Formula; Space group; Theory; Bulk modulus K [GPa]
Sn3GeRuP4; P1; PET-MAD-S 1.6 (machine-learned potential); 91